According to MACE-MPA-0 (machine-learned potential), CaMg<sub>3</sub>Ti<sub>4</sub>O<sub>12</sub> (Pm) (remark: doubtful: the cell and its end members may not have kept one structure) has an E<sub>mix</sub> (ref. CaTiO<sub>3</sub> and MgTiO<sub>3</sub>, both Pnma) of 13.77 meV/atom.

At the HSE06 level, CaMgTi<sub>2</sub>O<sub>6</sub> (Pmn2<sub>1</sub>) (remark: doubtful: the cell and its end members may not have kept one structure) shows an E<sub>mix</sub> (ref. CaTiO<sub>3</sub> and MgTiO<sub>3</sub>, both Pnma) of 24.90 meV/atom.